Within r2SCAN+rVV10//rev-vdW-DF2, the reaction Mo(CH2CHCH2)Cp(CO)2* → MoCp(CO)2* + CH2CHCH2* on Mo(110) precovered with 1.7 (Cp) per nm² (lateral cell area: 1.75 nm²) (remark: the same calculation in rev-vdW-DF2 missed its lab check on clean surfaces' barriers; an adsorbed state may be short-lived; no saddle, as the path falls straight to the products) is found to have an activation energy along the proposed path, from the adsorbed reactant of 0.03 eV.